Simulation summary

Q: What does BLYP+D3(BJ) give for SiO2 (space group P6_222)?
A: The energy relative to the P1 structure is -81.46 meV/atom.